DFT results

Calculations on CsRbCd2OSe2 (P-1) with HSE06 hybrid DFT yield a mixing energy relative to Cs2Cd2OSe2 and Rb2Cd2OSe2 in the C2/m structure of 1.888 meV per atom.